Ca3N2 (P63/mmc); LDA (remark: doubtful: it includes the strain energy of another functional's geometry); E$_{form}$ -0.96 eV/atom [lab value: Ca3N2 (pseudo-hexagonal): formation enthalpy = -105 kcal/mol (298 K)]
Ir$_{3}$Co$_{4}$ (R3m), +1% axial strain in the [1$\bar{1}$00] direction; HSE06; computed band gap 0.00 eV